Calculated properties

thermal ALD HfSi (substrate: HfSi(210) with b < c < a, termination: Si, pulse order: HfBr4, Si3H8), doses: 10 Pa for 2 s then 100 Pa for 10 s, with 5 s purges; a mean-field microkinetic model on RPBE//rev-vdW-DF2 (worse than guessing on published processes) (remark: this model missed its lab check; some by-products' volatility is assumed; no growth of HfSi; that may be false, as this functional puts deposition too far uphill); net Hf gain per ALD cycle at a substrate temperature of 100 °C 0.00 atoms/nm²; net Si gain per ALD cycle at a substrate temperature of 100 °C 0.00 atoms/nm²; net Hf gain per ALD cycle at a substrate temperature of 200 °C 0.00 atoms/nm²; net Si gain per ALD cycle at a substrate temperature of 200 °C 0.00 atoms/nm²; net Hf gain per ALD cycle at a substrate temperature of 300 °C 0.00 atoms/nm²; net Si gain per ALD cycle at a substrate temperature of 300 °C 0.00 atoms/nm²
thermal ALD of HfN on Hf/N-terminated HfN(100) from HfI4, then (CH3)2NNH2, doses: 10 Pa for 2 s then 100 Pa for 10 s, with 5 s purges; a mean-field microkinetic model on RPBE//rev-vdW-DF2 (worse than guessing on published processes) (remark: this model missed its lab check; the model lacks some of a nitride's states, so a lack of growth may be false; no growth of HfN; that may be false, as this functional puts deposition too far uphill); net Hf gain per ALD cycle at a substrate temperature of 400 °C 0.023 atoms/nm²; net N gain per ALD cycle at a substrate temperature of 400 °C 0.031 atoms/nm²